Crystal & Symmetry & System & Functional & Density of states within about 0.4 eV of the Fermi energy [states/eV per atom] \\
\hline
YRu3AlSi & P-6m2 & neutral Ru-on-Al antisite, 36-atom cell & r²SCAN & 0.887 \\